First-principles data

According to PBE0-D3(BJ)//ωB97X-D3(BJ), gaseous MoO(OMe)2⁻ (doublet, anion of: dimethoxooxomolybdenum) has a change in electronic energy from doublet to quartet of 0.19 eV.

At the ωB97M-V//ωB97X-D3(BJ) level, gaseous OsO2⁺ (doublet, cation of: osmium dioxide) (remark: spin-contaminated) shows a change in electronic energy from doublet to quartet of 0.21 eV.

According to PBE0-D3(BJ)//ωB97X-D3(BJ), gaseous PtOF2⁺ (doublet, cation of: difluorooxoplatinum) has a change in electronic energy from doublet to quartet of 0.47 eV.

According to ωB97M-V//ωB97X-D3(BJ), gaseous Ti(NH2)2⁻ (doublet, anion of: diamidotitanium) has a change in electronic energy from doublet to quartet of 0.49 eV.

According to B2GP-PLYP-D3(BJ)//ωB97X-D3(BJ), gaseous CoCp(CO)(N2)⁺ (doublet, cation of: carbonyl(cyclopentadienyl)(dinitrogen)cobalt) (remark: spin-contaminated) has a change in electronic energy from doublet to quartet of 0.88 eV.

According to r²SCAN-D4//ωB97X-D3(BJ), gaseous Mo(NtBu)(NMe2)2⁻ (doublet, anion of: (tert-butylimido)bis(dimethylamido)molybdenum) has a change in electronic energy from doublet to quartet of 0.26 eV.

At the r²SCAN-D4//ωB97X-D3(BJ) level, gaseous OsS3⁻ (doublet, anion of: osmium trisulfide) shows a change in electronic energy from doublet to quartet of 0.57 eV.

According to r²SCAN-D4//ωB97X-D3(BJ), gaseous ZrMe (name: methylzirconium) (remark: a ground state's spin is unsure) has a change in electronic energy from doublet to quartet of -0.15 eV.

According to PBE0-D3(BJ)//ωB97X-D3(BJ), gaseous Ta(SH)2 (name: bis(sulfanyl)tantalum) (remark: a ground state's spin is unsure) has a change in electronic energy from doublet to quartet of -0.07 eV.

According to ωB97M-V//ωB97X-D3(BJ), gaseous ReO(NMe2)⁻ (doublet, anion of: (dimethylamido)oxorhenium) has a change in electronic energy from doublet to quartet of 0.16 eV.

At the B2GP-PLYP-D3(BJ)//ωB97X-D3(BJ) level, gaseous Fe(CO)3(PH3)⁺ (doublet, cation of: tricarbonyl(phosphine)iron) (remark: a ground state's spin is unsure) shows a change in electronic energy from doublet to quartet of 0.33 eV.

At the B2GP-PLYP-D3(BJ)//ωB97X-D3(BJ) level, gaseous IrOI⁺ (doublet, cation of: iodooxoiridium) (remark: a ground state's spin is unsure) shows a change in electronic energy from doublet to quartet of 0.05 eV.